crystal; space group; method; computed VBM–CBM gap [eV]
RaMg2As2; P-3m1; HSE06; 1.70